formula & symmetry & functional & volume per atom [Å3/atom] \\
\hline
Ni$_2$(SeO$_3$)ClF & P2$_1$2$_1$2$_1$, no. 19 & r2SCAN & 13.3 \\